Simulation summary

formula, system, functional, remark, result
Al substituting for Ru at the Σ5 (310)[001] symmetric tilt grain boundary in CsCl-type RuAl, "substituting on the most compressed Ru site, one antisite atom per 0.84 nm²", DFT (r2SCAN), not checked against measurements, "segregation energy E_seg (zero: solute substituting in bulk RuAl, negative: bound) 1.06 eV"
Mn substituting for Al at the RuAl(110)/Ta-terminated WC-type TaN(0001) coincidence interface, "one solute atom per 1.51 nm², with TaN strained 1.6% and -0.5% to fit a 6:10 surface-cell match at 24.7° rotation", RPBE, "not checked against measurements; an idealized interface, with no sites tried inside the TaN", "segregation energy at the most stable site, relative to a substitutional site in bulk RuAl (negative = favorable segregation) -0.07 eV"
"RuAl(110)/SiO2(0001) coincidence interface (α-quartz, O-terminated), S on Ru site", "one solute atom per 1.26 nm², with SiO2 strained 1.1% and -1% to fit a 10:6 surface-cell match at 0° rotation", RPBE, "not checked against measurements; an idealized interface, with no sites tried inside the SiO2; the partner has distorted; the host has moments that may be an artifact; the interface was relaxed in a higher electronic state", "segregation energy at the most stable site, relative to a substitutional site in bulk RuAl (negative = favorable segregation) -3.54 eV"